DFT results

When interstitial Cl in Pd (space group Fm-3m) (most stable site, Cl next to 6 Pd, Cl taken from Cl2 gas) is calculated with r2SCAN (remark: not checked against measurements; run without spin, though r2SCAN would give the crystal moments), the energy of solution ΔE_sol (ZPE not included) is 3.09 eV and the heat of solution with zero-point correction is 3.14 eV.
We ran r2SCAN on N trapped at a vacancy of Pt in PtAl2 (platinum dialuminide) (space group Fm-3m, no. 225) (N neighboring 4 Al, incl. Pt vacancy formation, μ_N from N2(g), μ_Pt from pure Pt) (remark: not checked against measurements) and found that its energy of solution ΔE_sol (ZPE not included) is 2.35 eV and its heat of solution with zero-point correction is 2.35 eV.
When an extra zinc atom in a low-density model of amorphous SiO2 (charge 0 e, most stable site in each amorphous cell, cell-averaged) is calculated with HSE06 on r²SCAN geometries (remark: not checked against measurements; the glass is a bond-switching model), the insertion energy relative to an isolated Zn atom is 0.00 eV.
We ran PBE0-D3(BJ) on r²SCAN+rVV10 geometries on one CH4 molecule in amorphous SiBCN with 8% H (modelled as Si28B24N54C8H10) (at one cell's lowest site, centred 2.42 Å from the nearest atom of the undisturbed glass, closest contact H to H 2.20 Å) (remark: not checked against measurements; the glass is a bond-switching model; for the intact gas, which may also react with the glass) and found that its E_sol (vs. free gas, < 0 if bound) is -0.42 eV.
When F trapped at a vacancy of Co in CoSi (cobalt monosilicide) (space group P213, no. 198) (F uptake from HF with H2 evolution, at a site bordered by 1 Si, counting the cost of creating the vacancy by moving one Co to its elemental phase) is calculated with r2SCAN (remark: not checked against measurements), the energy of solution ΔE_sol (ZPE not included) is 4.04 eV and the heat of solution with zero-point correction is 3.98 eV.
When the fluorine interstitial (F_i) in Ni3Al (trinickel aluminide) (space group Pm-3m, no. 221) (most favorable position, F surrounded by 1 Al and 3 Ni atoms, with respect to F in gaseous F2) is calculated with r²SCAN+rVV10 on rescaled r²SCAN geometries (remark: not checked against measurements; run without spin, though r2SCAN would give the crystal moments), the energy of solution ΔE_sol (ZPE not included) is 0.73 eV and the solution energy E_sol with r²SCAN ZPE is 0.78 eV.
We ran r²SCAN on r²SCAN+rVV10 geometries on one H2 molecule in SiOₓ (amorphous, x = 1.75, cell formula Si40O70) (most stable site in a single supercell, center 3.08 Å from the nearest unperturbed host atom, shortest guest–host distance d(H–O) = 2.73 Å) (remark: not checked against measurements; the glass is a bond-switching model) and found that its E_sol (vs. free gas, < 0 if bound) is -0.05 eV.
When aluminum-site germanium (GeAl) in NiAl (nickel monoaluminide) (space group Pm-3m, no. 221) (element-rich limits at μi = μi(pure element) or where a vacancy formation energy reaches zero, other compounds neglected) is calculated with optB86b-vdW on r²SCAN geometries (remark: not checked against measurements), the E_sol(Ge), Ni-rich, μ_Ge = E_bulk(Ge) is -0.28 eV and the E_sol(Ge), Al-rich, μ_Ge = E_bulk(Ge) is 0.78 eV.
We ran DD-PBE0 on r²SCAN geometries on interstitially incorporated Zn in amorphous AlN (net charge +1, Fermi energy at midgap, cell average over ground-state sites) (remark: not checked against measurements; a learned potential made the glass) and found that its insertion energy relative to an isolated Zn atom is 0.30 eV.
We ran r²SCAN+rVV10 on r²SCAN geometries on interstitially incorporated Co in amorphous Si2N2O (charge 0 e, most stable site in each amorphous cell, cell-averaged) (remark: not checked against measurements; a learned potential made the glass; the guest binds to a flaw of the glass in some cells; the glass settled further in some cells) and found that its E_sol vs. bulk Co is 1.67 eV and its insertion energy relative to an isolated Co atom is -3.23 eV.
When interstitially incorporated Al in amorphous La2Si2O7 (net charge +1, Fermi energy at midgap, cell average over ground-state sites) is calculated with r²SCAN+rVV10 on r²SCAN geometries (remark: not checked against measurements; a learned potential made the glass), the E_sol vs. bulk Al is -0.89 eV and the insertion energy relative to an isolated Al atom is -4.63 eV.
When silicon-site manganese (MnSi) in NiSi (nickel monosilicide) (space group Pnma, no. 62) (element-rich limits at μi = μi(pure element) or where a vacancy formation energy reaches zero, other compounds neglected) is calculated with PBEsol on r²SCAN geometries (remark: not checked against measurements), the E_sol(Mn), Ni-rich, μ_Mn = E_bulk(Mn) is 0.55 eV and the E_sol(Mn), Si-rich, μ_Mn = E_bulk(Mn) is 1.73 eV.